Calculated properties

Formula & Space group & Case & Theory & Remark & Result \\
\hline
Au4 cluster on Mo(110) & - & most favorable adsorption geometry found, cluster unreacted with the surface & RPBE & the same calculation in r2SCAN+rVV10 missed its lab check; a larger cell may hold a lower, longer shape & energy gain per atom on clustering of isolated adatoms (positive if clustering is favorable) -0.03 eV; energy to remove one atom from the cluster as an isolated adatom -0.01 eV; formation energy per metal atom (reference: bulk metal) -0.66 eV; cohesive energy per atom of the adsorbed cluster, including its bonding to the surface, vs. free atoms (positive = bound) 3.12 eV; splitting energy into 2-atom + 2-atom adsorbed clusters -0.08 eV \\
low-density a-InGaZnO$_4$ (ρ = 5.53 g/cm³) & - & O atom (bonded to 1 In, 1 Ga and 1 Zn; 2.78 Å from the defect) at an O vacancy holding one H (charge -1; as H on metal; the missing O was bonded to 1 In, 2 Ga and 1 Zn; nearest metals Ga at 1.8 Å, In at 2.5 Å, Ga at 2.5 Å, Zn at 2.7 Å and Zn at 2.9 Å) & LAK on r²SCAN geometries & such values missed their lab check; a learned potential made the glass; it may ionize in a larger cell; metals trap two of the electrons, and in HSE06 such forms are almost never as stable as charge +1; includes a lasting rearrangement of the glass & ¹⁷O NMR quadrupolar coupling parameter C_Q 4.67 MHz \\
CH3CH2CH3 adsorbed on Si-terminated TiSi(210) (axes b < c < a) & - & - & optB88-vdW//rev-vdW-DF2 & the same calculation in rev-vdW-DF2 missed its lab check & E$_{ads}$ (negative if bound) -0.49 eV; formation energy relative to CH$_4$(g) and H$_2$(g) 0.85 eV \\
Ir(CH$_2$CHCH$_2$)(CO)$_2$ + NH$_3$ → IrH(CH$_2$CHCH$_2$)(NH$_2$)(CO)$_2$ (gas phase, oxidative addition) & - & - & CCSD(T)//ωB97X-D3(BJ) & the same calculation in ωB97M-V missed its lab check on transition metals' reaction enthalpies; a species has a lower, rearranged form & enthalpy change of the reaction at 298 K 39.6 kJ mol⁻¹ \\
bare Ru(0001) & - & F atom (bonded to Si, and to Ru of the surface) of intact adsorbed SiMe3F, coverage 0.99 per nm² & r²SCAN ΔSCF on r²SCAN+rVV10 geometries & its lab check passed, but had no case like this; at best metastable, as a reacted form is lower & fluorine 1s electron binding energy below the Fermi level after calibration against a single experimental peak 686.01 eV \\
the reaction Co(tmeda)Cl2(g) + 8 SiH2Cl2(g) → CoSi2(s) + tmeda(g) + 6 SiHCl3(g) + 5 H2(g) & - & tmeda: tetramethylethylenediamine & rev-vdW-DF2 & this method missed its lab check, putting depositions too far uphill & reaction energy (electronic) -2.99 eV; Gibbs reaction energy at 200 °C, all gases at 1 bar each -4.40 eV; Gibbs reaction energy at 300 °C, all gases at 1 bar each -4.63 eV; Gibbs reaction energy at 400 °C, all gases at 1 bar each -4.88 eV \\
F/diamond(100), coverage 7.9 F nm⁻², adsorbed on the clean 2×1 reconstruction with symmetric dimers & - & lateral cell area of 1.01 nm² & r²SCAN+rVV10 & r2SCAN+rVV10's magnetism here may be an artefact & ⟨q$_{Bader}$⟩ before modification, surface C sites taking up 1 added F -0.04 e; final-state mean Bader charge of surface carbon bonded to 1 added F 0.64 e; avg. C-C back bond length, surface before modification, intact bonds, surface C with 1 added F 1.469 Å; mean C–C back-bond length after modification, intact back bonds of surface C bonded to 1 added F 1.561 Å \\
surface reaction SiH$_2$CH$_2$CHCH$_2$* → SiHCH$_2$CHCH$_2$* + H* on the Ni-terminated δ-Ni$_2$Si(100) surface (axes b < a < c) & - & - & optB88-vdW//rev-vdW-DF2 & not checked against measurements & reaction energy with each species adsorbed separately 0.43 eV \\
the gas-phase dissociation TaH2 → TaH + H & - & - & ωB97M-V//ωB97X-D3(BJ) & not checked against measurements; a ground state's spin is unsure & bond dissociation energy at 0 K 2.72 eV \\
amorphous In-Ga-Zn-O (In:Ga:Zn = 4:2:3) & - & O atom (bonded to 1 In, 1 Ga and 2 Zn; 2.91 Å from the defect) at an O vacancy (charge 0; the missing O was bonded to 1 In, 1 Ga and 1 Zn; nearest metals Ga at 1.6 Å, Zn at 1.7 Å, In at 2.3 Å, In at 3.0 Å and Zn at 3.1 Å) & r2SCAN meta-GGA & such values missed their lab check; a learned potential made the glass & ¹⁷O NMR quadrupolar coupling parameter C_Q 1.29 MHz; EFG asymmetry parameter η 0.80 \\
monoclinic P21/c ZrO$_2$ with 6.25% cation-site Ni doping and 3.12% of O sites vacant for charge compensation & - & stress-free, Zr$_{30}$Ni$_2$O$_{62}$ SQS supercell, one configuration & r2SCAN meta-GGA & not checked against measurements & smallest of the three pseudocubic lattice parameters 5.159 Å; median of the three pseudocubic lattice parameters 5.199 Å; maximum pseudocubic lattice parameter 5.330 Å \\
amorphous In-Zn-O with In:Zn = 5:1 & - & In atom (bonded to 5 O; to 6 O without the defect; 2.32 Å from the defect) at an O vacancy (charge +2; the missing O was bonded to 4 In; nearest metals In at 2.1 Å, In at 2.2 Å, In at 2.3 Å, In at 2.3 Å and In at 3.4 Å) & r2SCAN meta-GGA & such values missed their lab check, which had only other elements; a learned potential made the glass; includes a lasting rearrangement of the glass & ¹¹⁵In NQCC (C_Q) -222 MHz; EFG asymmetry parameter η 0.77 \\
second intermediate in the aqueous cleavage of the Zr-O bond of Zr(OH)3-OSi(OH)3 (a cluster model of a silicate of Zr) by H3PO4 & - & 3 further explicit waters, etchant at 1 mol/L, a path on which the metal first binds the new group; at this point: with the bond whole and a new group other than water on the metal & B3LYP-D4/C-PCM & - & Zr–O distance to the leaving group 2.309 Å \\
C49 HfSi$_2$ & Cmcm & single-crystalline, (010) top surface, in-plane current with I ⟂ [001], specularity parameter p = 0 at all surfaces & r²SCAN + a Boltzmann size-effect model & not checked against measurements; its bulk resistivity comes from a calculation that missed its lab check & resistivity of a 5 nm wide square wire at 295 K 53.4 uOhm cm; resistivity of a 10 nm wide square wire at 295 K 33.7 uOhm cm; resistivity of a 20 nm wide square wire at 295 K 23.5 uOhm cm \\
amorphous In-Ga-Zn-O (In:Ga:Zn = 1:2:1) & - & Ga atom (bonded to 4 O; 3.80 Å from the defect) at an O vacancy holding two H (charge +2; as one H on metal and a hydroxyl; the missing O was bonded to 1 In, 2 Ga and 1 Zn; nearest metals Zn at 1.8 Å, In at 2.0 Å, Ga at 2.4 Å, Ga at 2.8 Å and Ga at 3.2 Å) & r2SCAN meta-GGA & such values missed their lab check; a learned potential made the glass; includes a lasting rearrangement of the glass & NQCC C_Q for Ga-71 10.7 MHz; EFG asymmetry parameter η 0.66 \\
GaN & - & complex of a N-site vacancy and H at an interstitial site, charge 0, atom: Ga with 1 H at 1.67 Å and 3 N at 1.92 to 1.93 Å, 1.7 Å from the defect & HSE06 ΔSCF on r²SCAN geometries & such values missed their lab check, which had only other elements & Ga 2p core-level binding energy shift from the defect-free crystal 0.36 eV \\
hydrolytic cleavage of Ge–H by liquid water in the Ge(SiH$_3$)$_2$(OH)–H cluster representing SiGe & - & neat H₂O, direct path not via an adduct, 3 added explicit H₂O & ωB97M-V/SMD//B3LYP-D4 & this method missed its lab check; ωB97M-V's barriers for Ge and SiGe are far above those from measured etch rates & gas-phase electronic component of the free-energy barrier at 25 °C 123.7 kJ mol⁻¹; implicit-solvent correction to the activation free energy at 25 °C 8.6 kJ mol⁻¹; zero-point correction to the Gibbs free energy barrier at 25 °C -13.8 kJ mol⁻¹; thermal enthalpy contribution to the Gibbs free energy of activation at 25 °C -2.4 kJ mol⁻¹; -TΔS term in the Gibbs free energy barrier at 25 °C 49.5 kJ mol⁻¹ \\
aqueous-phase hydrolysis of the Si-C linkage by H$_3$O⁺ in the Si(OH)$_3$-CH$_3$ cluster representing a low-κ organosilicate dielectric & - & microsolvated by 3 additional H2O, c(etchant) = 1 mol/L, dissociative path & LC-ωPBE-D3(BJ)/SMD//B3LYP-D4 & this method missed its lab check; probably too high, as the hydronium must stay beside the bond & G$_{rel}$ of the reactant complex (RC) at 25 °C, with the infinitely separated reactants set to zero 28.1 kJ mol⁻¹; Gibbs energy of the first transition state relative to the separated reactants (Si-C breaks and H transfer, 25 °C) 179.9 kJ/mol; ΔG(intermediate) vs. separated reactants (bond broken, site left vacant, 25 °C) 141.1 kJ mol⁻¹; relative free energy of the product complex (PC) at 25 °C, with the sum of the isolated reactants set to zero -39.1 kJ mol⁻¹ \\
otherwise pristine Si(001)-2×1 surface except for one Ge atom located just underneath the site & - & reaction SiH2* → SiH* + H* (decomposition of an adsorbed fragment; the group's H moves to a surface Si atom that is bonded to its site) bridging neighbouring atoms of two dimers in one row (Si and Si), 2.36 nm² slab cell & rev-vdW-DF2//r²SCAN+rVV10 & r2SCAN+rVV10 missed its lab check on barriers; a state with two lone dangling bonds may have a lower, spin-polarized form & barrier height 0.73 eV; reverse activation energy 0.69 eV \\
otherwise H-covered Si(001)-2×1 & - & band of the symmetric Ge-H stretch of GeH3 bonded to Si (2 modes per cell) at the reacting site after the step Ge2H6(g) → GeH3* + GeH3* (at the two atoms of one dimer (bare Si and bare Si)), 2.4 nm² cell & DFT (PBEsol) & not checked against measurements; the product may have lower forms; rough, from few k-points & absolute IR intensity A per cell (E ∥ surface, both directions summed) 100 km/mol \\
zinc-blende BP & F-43m & Hf-for-B substitution, q = +1, Hf displaced from the lattice site after relaxation & r²SCAN + T-matrix & not checked against measurements & resonant frequency of phonon–defect scattering 2.8 THz \\
gaseous IrBr3 & - & name: iridium tribromide & binary-encounter-Bethe (BEB) theory on Hartree-Fock orbitals with an ωB97M-V threshold & not checked against measurements; Hartree-Fock's electronic state may differ from DFT's & maximum total electron-impact ionization cross section 15.9 Å²; electron energy at which the ionization cross section peaks 67 eV \\
an isolated pair of neutral Ni and Zn atoms & - & lowest electronic state found, classical scattering by the repulsive part of the potential, by centre-of-mass energy & scalar-relativistic PBE0 & not checked against measurements & MTCS at 100 eV 3.50 Å²; MTCS at 300 eV 2.18 Å²; MTCS at 1000 eV 1.15 Å²; MTCS at 3000 eV 0.590 Å² \\
SiCl$_2$CH$_3$ on the Si-terminated (10-12) surface of NbSi$_2$ & - & - & RPBE//rev-vdW-DF2 & the same calculation in rev-vdW-DF2 missed its lab check & formation energy with CH$_4$(g), SiH$_4$(g), HCl(g) and H$_2$(g) as reference species -1.11 eV \\